DFT results

Cr₆Ge₃NbSn₃ (P3m1, #156) was studied in r2SCAN, where its mass density equals 8.274 g/cc, its nearest-neighbor distance averaged over all atoms equals 2.596 Å, its unit cell dimension a equals 5.115 Å, its c equals 8.671 Å, its average distance from Ge to its 6 nearest neighbors equals 2.622 Å and its average distance from Sn to its 6 nearest neighbors equals 2.642 Å.

Ba6Mg6As5PH6 (P31m) was studied in HSE06, where its mass density equals 4.326 g/cc, its nearest-neighbor distance averaged over all atoms equals 2.275 Å, its unit cell dimension a equals 7.766 Å, its c equals 10.15 Å, its average distance from As to its 3 nearest neighbors equals 2.631 Å and its average distance from P to its 3 nearest neighbors equals 2.567 Å.

Hf2Pt2ZnCd (P-1) was studied in r2SCAN, where its mass density equals 14.40 g/cc, its nearest-neighbor distance averaged over all atoms equals 2.727 Å, its average distance from Zn to its 12 nearest neighbors equals 2.917 Å and its average distance from Cd to its 12 nearest neighbors equals 2.959 Å.

ordered Al₀.₅Ga₁.₅Te₅ (Cm, #8) was studied in r2SCAN+rVV10, where its mass density equals 5.506 g/cc, its nearest-neighbor distance averaged over all atoms equals 2.668 Å, its unit cell dimension a equals 16.06 Å, its cell length b equals 4.173 Å, its c equals 13.61 Å and its angle β between the conventional lattice vectors a and c equals 90.34 degrees.

Within r2SCAN, SnPb4Si (Cm) is found to have a mass density of 7.388 g/cc, a nearest-neighbor distance averaged over all atoms of 2.749 Å, a unit cell dimension a of 15.60 Å, a cell length b of 4.643 Å, a c of 6.707 Å and an angle β between the conventional lattice vectors a and c of 115.5 degrees.

Within r2SCAN, Al₈Pt₇Ru (Pm3̄m, #221) is found to have a mass density of 12.29 g/cc, a nearest-neighbor distance averaged over all atoms of 2.635 Å, a unit cell dimension a of 6.103 Å, an average distance from Ru to its 8 nearest neighbors of 2.627 Å and an average distance from Pt to its 8 nearest neighbors of 2.645 Å.

Within PBEsol, Ge₅NaSi (Cmc2₁, #36) is found to have a mass density of 4.610 g/cc, a nearest-neighbor distance averaged over all atoms of 2.571 Å, a unit cell dimension a of 4.311 Å, a cell length b of 10.95 Å, a c of 12.64 Å and an average distance from Si to its 4 nearest neighbors of 2.440 Å.

Cu₂IrRu₃ (P3̄m1, #164) was studied in PBEsol, where its mass density equals 13.19 g/cc, its nearest-neighbor distance averaged over all atoms equals 2.593 Å, its unit cell dimension a equals 5.321 Å, its c equals 6.391 Å and its average distance from Ru to its 12 nearest neighbors equals 2.639 Å.

Au₄Br₈LiNa₃ (R3̄m, #166) was studied in PBEsol, where its mass density equals 4.959 g/cc, its nearest-neighbor distance averaged over all atoms equals 2.518 Å, its unit cell dimension a equals 8.735 Å, its c equals 22.85 Å, its average distance from Li to its 6 nearest neighbors equals 2.748 Å and its average distance from Na to its 6 nearest neighbors equals 2.936 Å.

Zr4Ir4FeCoNi2Al4 (I-42m) was studied in PBEsol, where its mass density equals 10.34 g/cc, its nearest-neighbor distance averaged over all atoms equals 2.674 Å, its unit cell dimension a equals 6.165 Å, its c equals 12.45 Å, its average distance from Co to its 8 nearest neighbors equals 2.678 Å and its average distance from Fe to its 8 nearest neighbors equals 2.671 Å.

Within r2SCAN, Fe₂PdPt₅V (Fmm2, #42) (remark: doubtful) is found to have a mass density of 15.95 g/cc, a nearest-neighbor distance averaged over all atoms of 2.636 Å, a unit cell dimension a of 3.881 Å, a cell length b of 11.69 Å, a c of 11.43 Å and an average distance from Pd to its 12 nearest neighbors of 2.756 Å.

AlAs₂B₃NP (Amm2, #38) was studied in r2SCAN, where its mass density equals 4.162 g/cc, its nearest-neighbor distance averaged over all atoms equals 1.864 Å, its unit cell dimension a equals 3.283 Å, its cell length b equals 6.547 Å, its c equals 9.439 Å and its average distance from P to its 3 nearest neighbors equals 2.033 Å.